Simulation summary

* RbLaSe$_2$ (No. 166): r2SCAN+rVV10 and r2SCAN electron Frohlich coupling 2.37, electron polaron binding 57 meV, electron polaron mass 1.1 m_e, hole Frohlich coupling 2.86, hole polaron binding 69 meV, hole polaron mass 1.8 m_e